Computed values

($\bar{1}$11)-oriented monoclinic HfO$_2$ with a hydroxylated surface holding 2.3 terminal OH, 2.3 bridged OH and 2.3 H$_2$O per square nanometre, surface Hf atom (bonded to 6 O, and to N of the adsorbate; 1.9 Å below the adsorbate-free surface's top heavy atom) beside reacted Hf(NMe2)4 (split into C6H19HfN3 (with H from the slab, on Hf and O) and C2H7N (with H from the slab, with no bond to the surface)), surface concentration Γ = 0.76 nm⁻² by HSE06 ΔSCF on r²SCAN+rVV10 geometries (remark: its lab check passed, but had no case like this; its calibration, in a metal, may not carry over; other products may be lower; less sure for a transition metal in a compound) => Hf 4f7/2 binding energy (referenced to the vacuum level of the adsorbate-free surface, calibrated to one measured line) 20.77 eV